DFT results

Task: estimate the DFT-HSE06 result for substitutional S on the C site at the Mo(110)/4H-SiC(0001) interface (1.22×10¹⁴ per cm²) (remark: the cell has a built-in field; a lone dopant may differ; an idealized interface; the same calculation in r2SCAN failed its lab check on Si and Ge).
Answer: electron barrier 1.70 eV and hole barrier 1.44 eV

Task: estimate the r2SCAN+rVV10 result for a vertical GaGeTe/ZrNCl heterostructure of monolayers.
Answer: binding energy 12.12 meV/Å², spacing 3.628 Å and interface dipole 0.06 eV

Task: estimate the r2SCAN+rVV10 result for Ru (101̄0) on top of CuFeO₂ (112̄0) (remark: this method failed a lab check: work of separation).
Answer: work of separation 2.52 J/m²

Task: estimate the HSE06 + SOC result for CdSe/Zn0.75Cd0.25Te on GaSb(001).
Answer: electron barrier from the first layer into the second 1.159 eV, hole barrier from the first layer into the second -0.822 eV, calculated first layer's gap 1.388 eV and calculated second layer's gap 1.725 eV

Task: estimate the r2SCAN+rVV10 result for Dy (0001) on top of Bi₂Se₃ (0001).
Answer: shortest distance across 2.65 Å and interface dipole -1.48 eV

Q: What does r2SCAN+rVV10 with HSE06 band edges give for a TiGe₂ (010)/SrCaSi (100) Schottky contact (remark: this method failed a lab check: a barrier's change between two metals on one substrate)?
A: The electron barrier is 0.07 eV and the hole barrier is 0.78 eV.

Task: estimate the r2SCAN+rVV10 with HSE06 band edges result for the BAs (110)/ferroelectric orthorhombic HfO₂ (100) interface.
Answer: valence offset (film less substrate) 4.11 eV and conduction offset (film less substrate) -0.18 eV

Task: estimate the r2SCAN+rVV10 result for the Nb (110)–LiYF₄ (112) interface (remark: this method failed a lab check: a work of adhesion's change between two substrates).
Answer: work of separation 0.81 J/m², work of adhesion (at most twice the metal's surface energy) 0.81 J/m² and contact angle 132 degrees

Q: What does DFT-r2SCAN give for NiGa on Si(110)?
A: The interface energy is 0.58 J/m².

Task: estimate the r2SCAN with HSE06 band edges result for ZnO (101̄0) with a MoNi₃ overlayer (remark: this method failed its lab check).
Answer: electron barrier -0.08 eV and hole barrier 2.58 eV

Q: What does DFT-r2SCAN give for Ti_Ni substitutional defect at the interface between NiGe(101) and Ge(111) (0.9×10¹⁴ per cm²) (remark: an idealized interface; this method failed its lab check)?
A: The segregation energy (from the interior of NiGe) is -0.83 eV.

Task: estimate the DFT-r2SCAN result for W5Si3 on Si(111), with segregated Ca.
Answer: interface energy 1.16 J/m²